Computed values

Within HSE06, BeAg2GeO4 (space group I-4) is found to have an electronic contribution to the dielectric constant of 3.91, a frequency of the softest optical mode at the Brillouin-zone center of 70 cm^-1 and a maximum zone-center phonon frequency with LO-TO splitting of 852 cm^-1.
Cu2SiTe3 (space group Cc) was studied in r2SCAN, where its electronic contribution to the dielectric constant equals 14.43.
BaZnC2O6 (space group R-3) was studied in r2SCANh, where its electronic contribution to the dielectric constant equals 2.82, its frequency of the softest optical mode at the Brillouin-zone center equals -42 cm^-1 and its maximum zone-center phonon frequency with LO-TO splitting equals 1583 cm^-1.
Within r2SCAN, SnCdRb2O4 (space group I-4) is found to have an electronic contribution to the dielectric constant of 3.30, a frequency of the softest optical mode at the Brillouin-zone center of 69 cm^-1, a maximum zone-center phonon frequency with LO-TO splitting of 682 cm^-1 and an average frequency ω_avg of the polar lattice vibrations of 100 cm^-1.
CuSc5S8 (space group F-43m) was studied in r2SCAN, where its electronic contribution to the dielectric constant equals 7.31, its frequency of the softest optical mode at the Brillouin-zone center equals 98 cm^-1, its maximum zone-center phonon frequency with LO-TO splitting equals 406 cm^-1 and its average frequency ω_avg of the polar lattice vibrations equals 237 cm^-1.
Within r2SCANh, Ti2RaO5 (space group Pnma) is found to have an electronic contribution to the dielectric constant of 4.14, a frequency of the softest optical mode at the Brillouin-zone center of 54 cm^-1 and a maximum zone-center phonon frequency with LO-TO splitting of 926 cm^-1.
LiNb13O33 (space group C2/m) was studied in r2SCANh, where its electronic contribution to the dielectric constant equals 4.59, its frequency of the softest optical mode at the Brillouin-zone center equals -247 cm^-1 and its maximum zone-center phonon frequency with LO-TO splitting equals 1033 cm^-1.
gadolinium titanium tantalate (space group P312) was studied in HSE06, where its electronic contribution to the dielectric constant equals 4.30, its frequency of the softest optical mode at the Brillouin-zone center equals 6 cm^-1, its maximum zone-center phonon frequency with LO-TO splitting equals 771 cm^-1, its average frequency ω_avg of the polar lattice vibrations equals 59 cm^-1 and its largest principal refractive index equals 2.14.
Within r2SCAN+U, ringwoodite (dimagnesium silicate) is found to have an electronic contribution to the dielectric constant of 2.90, a minimum optical vibrational frequency of 209 cm^-1, a maximum zone-center phonon frequency with LO-TO splitting of 976 cm^-1 and a width of the range with a negative dielectric constant within the 770–1250 cm⁻¹ window of 161.7 cm^-1.
Sr2OTe (space group P4/nmm) was studied in HSEsol, where its electronic contribution to the dielectric constant equals 4.35, its frequency of the softest optical mode at the Brillouin-zone center equals 25 cm^-1 and its maximum zone-center phonon frequency with LO-TO splitting equals 386 cm^-1.
Within HSE06, Ca3UO6 (space group R-3) is found to have an electronic contribution to the dielectric constant of 3.35, a frequency of the softest optical mode at the Brillouin-zone center of 99 cm^-1 and a maximum zone-center phonon frequency with LO-TO splitting of 754 cm^-1.
Within r2SCANh, double perovskite TaDySr2O6 is found to have an electronic contribution to the dielectric constant of 3.89, a frequency of the softest optical mode at the Brillouin-zone center of 83 cm^-1 and a maximum zone-center phonon frequency with LO-TO splitting of 817 cm^-1.